DFT results

Bi$_3$Te$_2$O in P$\bar{3}$m1
functional: PBE+D3(BJ)
ΔE$_f$: -0.32 eV per atom

Mn$_3$PtNi$_8$ in C2/m
functional: MACE-MPA-0 (machine-learned potential)
ΔE$_f$: -0.16 eV per atom

ordered In$_{0.25}$Ga$_{0.75}$Te in P3m1
functional: PBE+D4
remark: doubtful: it includes the strain energy of another functional's geometry
ΔE$_f$: -0.27 eV per atom

InGaPSb in R3m
functional: PBE
ΔE$_f$: -0.21 eV per atom